rev-vdW-DF2 run on SiHF2 adsorbed on Si-terminated tetragonal MoSi2(112) (remark: some starts fell apart, so it may be short-lived) finished: shortest adsorbate-surface Si-Si bond length = 2.35 angstrom, intra-adsorbate F–Si bond length = 1.61 angstrom, intra-adsorbate Si–H bond length = 1.49 angstrom
rev-vdW-DF2 run on Si-terminated PtSi(011) slab (axes b < a < c) carrying adsorbed SiCH3 finished: shortest adsorbate-surface Si-Si bond length = 2.40 angstrom, d(Si_ads–Pt_surf), shortest = 2.41 angstrom, intra-adsorbate C–H bond length = 1.10 angstrom, intra-adsorbate C–Si bond length = 1.88 angstrom